Simulation summary

Sc3GaO (space group P63/mmc) by GGA-PBEsol → Voigt–Reuss–Hill shear modulus 65.26 GPa, VRH-averaged elastic modulus E 160.1 GPa, single-crystal elastic constant C11 196.7 GPa, single-crystal elastic constant C12 50.26 GPa, single-crystal elastic constant C13 45.52 GPa, single-crystal elastic constant C33 201.4 GPa
Mg₃Ti₂ (space group R3̄m) by SevenNet-l3i5 (machine-learned potential) → Voigt–Reuss–Hill shear modulus 9.88 GPa, VRH-averaged elastic modulus E 27.97 GPa, single-crystal elastic constant C11 76.13 GPa, single-crystal elastic constant C12 57.32 GPa, single-crystal elastic constant C13 33.64 GPa, single-crystal elastic constant C33 92.97 GPa
ScNbFe4 (space group F-43m) by PET-OMat-S (machine-learned potential) → Voigt–Reuss–Hill shear modulus 61.39 GPa, VRH-averaged elastic modulus E 160.5 GPa, single-crystal elastic constant C11 204.1 GPa, single-crystal elastic constant C12 106.1 GPa, single-crystal elastic constant C44 71.37 GPa, ν_VRH 0.307
Pd₂CuAl₃ (space group P3̄m1) by MACE-MPA-0 (machine-learned potential) → Voigt–Reuss–Hill shear modulus 34.61 GPa, VRH-averaged elastic modulus E 95.98 GPa, single-crystal elastic constant C11 217.5 GPa, single-crystal elastic constant C12 111.7 GPa, single-crystal elastic constant C13 90.17 GPa, single-crystal elastic constant C33 251.0 GPa
Hg₂SnSiBi₄ (space group I4̄) by SevenNet-0 (machine-learned potential) → Voigt–Reuss–Hill shear modulus 4.57 GPa, VRH-averaged elastic modulus E 13.05 GPa, single-crystal elastic constant C11 36.51 GPa, single-crystal elastic constant C12 28.58 GPa, single-crystal elastic constant C13 26.92 GPa, single-crystal elastic constant C33 35.27 GPa
CsLaMo₂O₈ (space group P3̄m1) by MACE-MPA-0 (machine-learned potential) → Voigt–Reuss–Hill shear modulus 13.20 GPa, VRH-averaged elastic modulus E 32.95 GPa, single-crystal elastic constant C11 50.91 GPa, single-crystal elastic constant C12 20.57 GPa, single-crystal elastic constant C13 11.98 GPa, single-crystal elastic constant C33 23.64 GPa
Cs₂SrOsO₆ (space group Fm3̄m) by GGA-PBEsol → Voigt–Reuss–Hill shear modulus 39.66 GPa, VRH-averaged elastic modulus E 101.5 GPa, single-crystal elastic constant C11 145.3 GPa, single-crystal elastic constant C12 42.91 GPa, single-crystal elastic constant C44 33.41 GPa
TiSiO₄ (space group F4̄3m) by MACE-MPA-0 (machine-learned potential) → Voigt–Reuss–Hill shear modulus 26.73 GPa, VRH-averaged elastic modulus E 73.93 GPa, single-crystal elastic constant C11 127.2 GPa, single-crystal elastic constant C12 94.15 GPa, single-crystal elastic constant C44 36.92 GPa, ν_VRH 0.383
InGa₃PSb₃ (space group P3m1) by PET-OMAD-S (machine-learned potential) → Voigt–Reuss–Hill shear modulus 23.62 GPa, VRH-averaged elastic modulus E 61.22 GPa, single-crystal elastic constant C11 79.11 GPa, single-crystal elastic constant C12 37.26 GPa, single-crystal elastic constant C13 27.80 GPa, single-crystal elastic constant C33 107.7 GPa
SrCa3Ru4P4 (space group I4mm) by PET-OMat-S (machine-learned potential) → Voigt–Reuss–Hill shear modulus 40.51 GPa, VRH-averaged elastic modulus E 99.80 GPa, maximum zone-centre phonon frequency ω_max of the modelled cell 367.4 cm⁻¹, ν_VRH 0.232, polycrystalline P-wave velocity 5.013 km/s, transverse elastic wave velocity in the polycrystal 2.962 km/s
ZrNb₄ (space group R3̄m) by PET-OMAD-S (machine-learned potential) → Voigt–Reuss–Hill shear modulus 12.23 GPa, VRH-averaged elastic modulus E 35.57 GPa, single-crystal elastic constant C11 144.9 GPa, single-crystal elastic constant C12 123.1 GPa, single-crystal elastic constant C13 120.4 GPa, single-crystal elastic constant C33 140.1 GPa
CsLiZnSe₂ (space group I4̄m2) by MACE-MPA-0+D3(BJ) (machine-learned potential) → Voigt–Reuss–Hill shear modulus 18.76 GPa, VRH-averaged elastic modulus E 46.06 GPa, single-crystal elastic constant C11 60.67 GPa, single-crystal elastic constant C12 11.29 GPa, single-crystal elastic constant C13 17.68 GPa, single-crystal elastic constant C33 41.17 GPa
Pt₃Au₆ZnHg₂ (space group Cmm2) by PET-OMat-S (machine-learned potential) → Voigt–Reuss–Hill shear modulus 17.98 GPa, VRH-averaged elastic modulus E 51.47 GPa, maximum zone-centre phonon frequency ω_max of the modelled cell 153.9 cm⁻¹, excess enthalpy over a mechanical mixture of P4mm PtAu₂Zn and P4mm PtAu₂Hg 13.69 meV atom⁻¹, ν_VRH 0.431, polycrystalline P-wave velocity 2.917 km/s
Mg₂HgP₂ (space group P3m1) by PET-OMAD-S (machine-learned potential) → Voigt–Reuss–Hill shear modulus 21.14 GPa, VRH-averaged elastic modulus E 57.07 GPa, single-crystal elastic constant C11 103.4 GPa, single-crystal elastic constant C12 62.32 GPa, single-crystal elastic constant C13 34.95 GPa, single-crystal elastic constant C33 101.3 GPa
CaAl₂As₂ (space group R3̄m) by PET-OMAD-S (machine-learned potential) → Voigt–Reuss–Hill shear modulus 39.63 GPa, VRH-averaged elastic modulus E 97.15 GPa, single-crystal elastic constant C11 123.3 GPa, single-crystal elastic constant C12 27.01 GPa, single-crystal elastic constant C13 31.70 GPa, single-crystal elastic constant C33 104.8 GPa
MgPb₂SSe₂ (space group P3̄m1) by MACE-MPA-0 (machine-learned potential) → Voigt–Reuss–Hill shear modulus 24.91 GPa, VRH-averaged elastic modulus E 64.25 GPa, single-crystal elastic constant C11 78.88 GPa, single-crystal elastic constant C12 33.35 GPa, single-crystal elastic constant C13 38.19 GPa, single-crystal elastic constant C33 82.22 GPa